crystal	symmetry	system	method	result
rhombohedral PbZn₄SSe₄	R3m, rhombohedral	-	PBEsol	ΔE_f -0.58 eV/atom
cubic Y₂ZnIn	Fm3̄m, cubic	+1.5% biaxial strain in the (110) plane	HSE06	cell volume per atom 25.4 Å³ per atom